DFT results

Compound, Symmetry, Functional, Bulk modulus B [GPa]
In6N2P3As, P3m1, PET-MAD-S 1.6 (machine-learned potential), 77